Ag2CdGeS4 in Pc
functional: DFT (r2SCAN)
volume per atom: 23.1 Å³ per atom

IrAl31Bi16Sb16 in C2
functional: r2SCAN+rVV10
volume per atom: 30.3 Å³ per atom

Y2OBr2 in P-3m1
functional: r2SCAN+rVV10
volume per atom: 22.0 Å³ per atom

Bi2TiO5 in Cmc21
functional: DFT (r2SCAN)
volume per atom: 15.5 Å³ per atom